Crystal & Symmetry & Case & Functional & Result \\
\hline
Si₃GeSn₂ & Imm2, orthorhombic & -0.8% uniaxial strain along [001] & r²SCAN & maximum first-shell Ge–neighbour separation r_max 2.602 Å \\
ordered Ge₁.₅Si₁.₅N₄ & R3, rhombohedral & - & HSE06@PBE & computed direct gap E_g,dir 4.410 eV \\